Simulation summary

Task: estimate the PET-OMat-S (machine-learned potential) result for ordered Hf0.25Zr0.75N (space group No. 164) (ordered P-3m1 structure with 25% unlike-atom pairs).
Answer: enthalpy of formation -1.77 eV/atom

Q: What does AM05 give for InAuAl2P4 (space group No. 25) (remark: doubtful: it includes the strain energy of another functional's geometry)?
A: The enthalpy of formation is -0.18 eV/atom.

Q: What does PET-OMat-S (machine-learned potential) give for Mn2PI (space group No. 166) (remark: not the ground state)?
A: The enthalpy of formation is -0.16 eV/atom.

Q: What does PBEsol give for MgZnSn2O6 (space group R3)?
A: The enthalpy of formation is -1.87 eV/atom.